[r²SCAN] SrLaN4 (C2, #5): real part of the dielectric function at 633 nm = -3.6, ε″(633 nm) = 0.93
[r²SCAN] Ti2Rh5P (Pbam): V/N = 13.6 A^3/atom
[r²SCAN] La2ScRh4As3 (P-4m2): size of the Sc NMR quadrupolar coupling CQ = 9.43 MHz, frequency of the uppermost Sc NQR line = 2.02 MHz
[r²SCAN] Sr3Ag2Al9 (Immm): average Sr Bader charge = 1.27 e, average Ag Bader charge = -1.04 e, average Al Bader charge = -0.19 e
[r²SCAN] V5P3 (P63/mcm, #193): Im ε_inter at ħω = 3 eV = 13, Im ε_inter at ħω = 5 eV = 10
[r²SCAN] Nd3Ga (Pm-3m): shortest Nd–Ga distance = 3.43 Å, closest Nd–Nd contact distance = 3.43 Å
[HSE] Bi2NiScO6 (Pc, #7): calculated Eg^dir = 1.06 eV, bandgap calculated with spin–orbit coupling (SOC) = 1.04 eV
[r²SCAN] Hf2Nb4In3C3 (C2/c): density of states at the Fermi level = 0.32 per eV per atom